DFT results

At the ωB97M-V//ωB97X-D3(BJ) level, the gas-phase dissociative electron attachment e⁻ + Ru(EtCp)Et(CO)2 → RuEt(CO)2 + EtCp⁻ (remark: not checked against measurements) shows a thermochemical threshold energy at 0 K of 2.08 eV.
At the r2SCAN+rVV10 level, the reaction Mo(CO)6 → Mo(CO)5* + CO on SiO$_{2}$ (amorphous, Si-CH$_{3}$ surface density 4.1/nm²) (1.45 nm² cell) (remark: one patch of a glass that a learned potential made; the slab may have a lower form) shows a Bader charge of the reacting O atom at the transition state of -1.68 e, a Bader charge of the reacting Mo atom at the transition state of 1.43 e and a Bader charge of the reacting C atom at the transition state of 1.17 e.
At the a collision-limit estimate on ωB97M(2)//PBE0-D3(BJ) level, the gas-phase reaction BF → B + F (remark: not checked against measurements) shows a log10 of an upper bound on the high-pressure rate constant in s⁻¹ (200 °C) of -67.6, a log10 of an upper bound on the high-pressure rate constant in s⁻¹ (300 °C) of -53.0 and a log10 of an upper bound on the high-pressure rate constant in s⁻¹ (400 °C) of -42.7.
At the PBE0-D3(BJ)//ωB97X-D3(BJ) level, the dissociation of an isolated GeCl(OH)$_{3}$ molecule into Ge(OH)$_{3}$ and Cl⁻ upon capture of a free electron (remark: not checked against measurements) shows a thermochemical threshold energy at 0 K of 0.53 eV.
According to LAK on r2SCAN geometries, a Zn atom (neighbours O at 2.01, 2.02, 2.06 and 2.23 Å; H at 1.78 Å; nearest metal In at 2.97 Å; 1.78 Å from the defect) at interstitial H (charge -1; as H on metal; nearest metals Zn at 1.8 Å, In at 1.9 Å, Ga at 2.7 Å, In at 3.2 Å and Ga at 3.2 Å) in amorphous mixed oxide of indium, gallium and zinc in the atomic proportions 1:3:2 (remark: such values missed their lab check; a learned potential made the glass; usually not the lowest form at this charge) has a quadrupole coupling C_Q of ⁶⁷Zn of 19.9 MHz and a field-gradient asymmetry η of 0.49.
At the r2SCAN+rVV10 level, an Mo(100) substrate with a pseudomorphic Pd coating (1 monolayer) (remark: the slab's magnetism may be an artefact) shows a work function of 4.89 eV, a shortest distance from the first layer to substrate Mo of 2.72 Å, a Bader charge per atom of the first layer of -0.49 e, a magnitude of the top layer's Hirshfeld spin moment per atom of 0.01 μB and a top layer's d-band centre relative to the Fermi level of -2.47 eV.
At the r2SCAN+rVV10 level, a polar o-phase (Pca21) Hf$_{0.5}$Zr$_{0.5}$O$_{2}$ (001) film with 6 layers of metal ions and vacuum on both sides (polar axis c, Hf and Zr in alternate planes, with 2 NH3 taken up on each face per 26 Å² cell, faces named by its polarization as cut) (remark: not checked against measurements; the film left that phase as it relaxed, and what it became depends on the search) shows a mean bond length of NH3 bound to 1 cation (at the polarization's positive face) of 2.35 Å, a mean Bader charge of NH3 bound to 1 cation (at the polarization's positive face) of 0.04 e, a mean bond length of O bound to 2 cations (at the polarization's positive face) of 2.04 Å, a mean Bader charge of O bound to 2 cations (at the polarization's positive face) of -1.29 e, a mean bond length of O bound to 4 cations (at the polarization's positive face) of 2.20 Å and a mean Bader charge of O bound to 4 cations (at the polarization's positive face) of -1.36 e.
According to ωB97M-V//ωB97X-D3(BJ), cleavage of free MgClBr⁺ into MgCl and Br with the charge retained on the Br fragment (remark: not checked against measurements) has a dissociation energy at 0 K of 5.15 eV.
According to LAK ΔSCF on r2SCAN geometries, an O atom (of a hydroxyl; neighbours Zn at 2.04 Å (which has 4 O), Zn at 2.05 Å (4 O), In at 2.24 Å (6 O); H at 0.970 Å; 0.97 Å from the defect) at interstitial H (charge +1; as a hydroxyl; nearest metals Zn at 2.5 Å, Zn at 2.5 Å, In at 2.8 Å, In at 2.9 Å and In at 3.1 Å) in amorphous In-Zn oxide (In:Zn = 1:1) (remark: a learned potential made the glass; without the cell's charged background, about 0.2 eV higher per unit of positive charge) has a core-level O 1s binding-energy shift (relative to its element's mean in the defect-free film) of 2.29 eV.
According to r2SCAN+rVV10, a C atom (bonded to 3 H and C; one of 2 alike) of intact adsorbed ZnEt2 on clean (110) surface of RuAl (coverage 1.00 per nm²) (remark: at best metastable, as a reacted form is lower) has a shortest bond length C-H of 1.09 Å, a longest bond length C-H of 1.10 Å, a bond length C-C of 1.53 Å and a height above the adsorbate-free surface's top heavy atom of 3.3 Å.
According to LAK on r2SCAN geometries, an O atom (bonded to 2 Ga and 1 Zn; 2.71 Å from the defect) at an O vacancy (charge 0; the missing O was bonded to 2 Ga and 2 Zn; nearest metals Ga at 1.5 Å, Ga at 1.7 Å, Zn at 2.5 Å, Zn at 2.6 Å and Ga at 3.3 Å) in amorphous Ga-Zn-O with Ga:Zn = 5:1 (remark: such values missed their lab check; a learned potential made the glass) has a quadrupole coupling C_Q of ¹⁷O of 5.47 MHz.
According to harmonic transition-state theory on RPBE//rev-vdW-DF2, the decomposition of adsorbed Al(CH$_{3}$CH(CH$_{2}$)CH$_{3}$)I2 to adsorbed AlI$_{2}$ and CH$_{3}$CH(CH$_{2}$)CH$_{3}$ on aluminum-terminated Al$_{3}$Ti(110) has a log10 of the backward rate constant in s⁻¹ (300 °C, per site at unit coverages) of 8.1 and a log10 of the reaction probability per collision from the gas (300 °C) of -2.8.
At the ωB97M-V/SMD//B3LYP-D4 level, hydrolysis of the Ge–Si bond in the SiGe cluster model GeH(SiH$_{3}$)$_{2}$-SiH$_{3}$ by H2O in aqueous solution (3 further explicit waters, in pure water, an alternative to the lowest path found, direct path with no adduct) (remark: this method missed its lab check; rough, as a constrained structure stands in for a saddle; ωB97M-V's barriers for Ge and SiGe are far above those from measured etch rates) shows a Gibbs energy barrier at 25 °C (largest rise from the reactants or any minimum reached first) of 208.0 kJ/mol.
At the ωB97X-D3(BJ) level, the insertion reaction TaF$_{5}$ + SiF$_{2}$ → Ta(SiF$_{3}$)F$_{4}$ in the gas phase shows a Ta-F distance (broken bond, in the product) of 3.50 Å, a Ta-F Mayer bond order (broken bond, in the product) of 0.02, a Ta-Si distance (new bond in the product) of 2.63 Å, a Ta-Si Mayer bond order (new bond in the product) of 0.93, a Si-F distance (new bond in the product) of 1.59 Å and a Si-F Mayer bond order (new bond in the product) of 1.16.
According to r2SCAN + Boltzmann transport, Al$_{2}$NiSc (Cmcm, No. 63) (remark: this method missed its lab check) has a phonon-limited resistivity at 373 K (along a) of 14.8 μΩ cm, a phonon-limited resistivity at 373 K (along b) of 27.5 μΩ cm, a phonon-limited resistivity at 373 K (along c) of 31.6 μΩ cm and a phonon-limited resistivity at 373 K (averaged over directions) of 22.1 μΩ cm.
According to DFT (LDA), gadolinium-doped Hf$_{0.5}$Zr$_{0.5}$O$_{2}$ in the polar Pca2_1 phase, Gd on 6.25% of cation sites with compensating V_O on 1.56% of O sites ((111) film at -3% biaxial strain, one quasi-random Hf15Zr15Gd2O63 cell, single domain, axis 1 the long one and 3 along the polarization as counted from fluorite) (remark: not checked against measurements) has a piezoelectric constant e33 of -2.90 C/m², a piezoelectric constant e31 of -0.08 C/m², a piezoelectric constant e32 of -2.05 C/m², a piezoelectric constant e15 of 0.11 C/m² and a piezoelectric constant e24 of 1.00 C/m².